Simulation summary

Re3S3Se2Te (P3m1, No. 156); rVV10; average DOS within approximately ±0.2 eV of the Fermi level 0.911 states/eV per atom; degree of spin polarisation around EF 15.08 %; maximum site-projected spin moment 0.465 μB
Ba2AgCu (R3m, No. 160), (11-20) plane strained biaxially by -3%, remaining dimensions unchanged; DFT-HSE06; average DOS within approximately ±0.2 eV of the Fermi level 0.602 states/eV per atom; Fermi velocity averaged over the Fermi surface 4.266 10⁵ m/s; E_strained − E_unstrained 8.451 meV atom⁻¹; mean in-plane stress (negative in compression) -1.203 GPa
Ca3Cd2As4 (C2/m, No. 12), at the lattice parameters of Ca3Cd2P4; DFT-HSE06; average DOS within approximately ±0.2 eV of the Fermi level 0.051 states/eV per atom
BaMgRh2N2 (P4/mmm, No. 123), at the lattice parameters of CaMgRh2N2; DFT-PBEsol; average DOS within approximately ±0.2 eV of the Fermi level 0.680 states/eV per atom
In2Bi2Te5 (P-3m1, No. 164); vdW-DF-C09; average DOS within approximately ±0.2 eV of the Fermi level 0.376 states/eV per atom
CaCd2Ag2 (I4/mmm), on the lattice of CaAu2Ag2; DFT-HSE06; average DOS within approximately ±0.2 eV of the Fermi level 0.396 states/eV per atom
La2GaGe (Fm-3m, No. 225); DFT-r2SCAN; average DOS within approximately ±0.2 eV of the Fermi level 0.636 states/eV per atom; Fermi velocity averaged over the Fermi surface 4.668 10⁵ m/s; ħω_p (directional average) 4.218 eV; mean ρ0 × λ over crystal directions 18.81 10⁻¹⁶ Ω m²
LaCoP (I41md, No. 109), -1.6% isotropic strain within the (001) plane; DFT (LDA); average DOS within approximately ±0.2 eV of the Fermi level 0.950 states/eV per atom; E_strained − E_unstrained 5.613 meV atom⁻¹; mean in-plane stress (negative in compression) -3.294 GPa
Al3B2As4Sb (R3m, No. 160); N12; average DOS within approximately ±0.2 eV of the Fermi level 0.104 states/eV per atom
Ti3MnFe2 (P4/mmm), at 4 GPa; SCAN; average DOS within approximately ±0.2 eV of the Fermi level 0.478 states/eV per atom; degree of spin polarisation around EF -53.75 %; maximum site-projected spin moment 0.814 μB
Hf3NbCN3 (Pmm2, No. 25); DFT-HSE06 (remark: doubtful: the k-mesh, or the interpolation on it, may be too coarse); average DOS within approximately ±0.2 eV of the Fermi level 0.237 states/eV per atom
Cu3AsS4 (P-43m, No. 215), uniaxial strain ∥ [110]: +2%; LAK; average DOS within approximately ±0.2 eV of the Fermi level 0.272 states/eV per atom